First-principles data

ZrFeS₂ [Pmma] | SevenNet-l3i5 (machine-learned potential) (remark: not the ground state) | formation energy from the elements: -0.82 eV atom⁻¹